Compound	System	Theory	Remark	Thermodynamically stable charge state with E_F at the valence band maximum of amorphous La2O3 [e]	q at E_F = E_CBM of amorphous La2O3 [e]
an O vacancy with added H near the interface of amorphous La2O3 on amorphous SiO2	0.3 Å into the amorphous SiO2 from interface 1	TASK	one site in one model; shallow levels aren't counted; the passivant doesn't stay bonded at the defect; includes a wider rearrangement of the stack; its depth differs with its charge	3	-1